DFT results

YAlB2O6 (C2/c)
functional: DFT-r2SCAN
computed bandgap energy: 6.6 eV

NaTiH4 (P-6)
functional: DFT-r2SCAN
net magnetization: 0.2 μB/atom